Q: What does r2SCAN+U give for triclinic CuNiF5 (space group P-1)?
A: The N_3d(E_F) of Cu in states/(eV·Cu atom) is 0.064, the N_3d(E_F) of Ni in states/(eV·Ni atom) is 0.40 and the N_2p(E_F) of F in states/(eV·F atom) is 0.12.